Simulation summary

CaEu2Zn (No. 123) | DFT-r2SCAN | modulus of rigidity: 16 GPa | Young's modulus (Y): 39 GPa
Al6Ba2La4NaZn14 (No. 139) | r2SCAN+rVV10 | density: 5.38 g/cm^3 | decomposition energy (negative if stable): 7 meV per atom | E_coh per atom: 2.93 eV/atom | total density of states (TDOS) at E_F: 0.36 per eV per atom
LaRhSi3(1 0 1) slab (No. 107) | DFT-r2SCAN | E_surf: 1.4 J/m²
O3RaTi (No. 221) | DFT-HSE06 | calculated minimum direct energy gap: 3.04 eV